We ran r2SCAN on interstitial O at the Σ9 (221)[1-10] symmetric tilt grain boundary in CsCl-type RuAl (1.25 solute atoms per nm²) and found that its minimum O–Al separation is 1.85 Å, its minimum O–Ru separation is 2.11 Å, its oxygen solute charge by Bader partitioning is -1.44 e and its dilation normal to the GB plane relative to the clean GB is 0.06 Å.